Calculated properties

Crystal & Method & Remark & ΔG of adsorption at 200 °C and a pressure of 10 Pa, harmonic adsorbate model [eV] & ΔG of adsorption at 300 °C and a pressure of 10 Pa, harmonic adsorbate model [eV] & ΔG of adsorption at 400 °C and a pressure of 10 Pa, harmonic adsorbate model [eV] \\
\hline
C$_2$H$_4$ adsorbed on the N/Ti termination of TiN(100) & optB88-vdW//rev-vdW-DF2 & the same calculation in rev-vdW-DF2 missed its lab check on binding energies & 0.60 & 0.82 & 1.03 \\